ReTcB4 (C2/m), -1.5% biaxial strain in the (001) plane by MACE-MPA-0 (machine-learned potential) => volume per atom 8.9 A^3/atom
trigonal Ti3CN2 (P-3m1, #164) by GFN1-xTB (tight binding) => volume per atom 9.4 A^3/atom